Calculated properties

- Gd6NiTe2 (P-62m): r2SCAN net magnetic moment μ 5.30 Bohr magnetons per atom
- cotunnite-type CaF₂: rev-vdW-DF2 net magnetic moment μ 0.00 Bohr magnetons per atom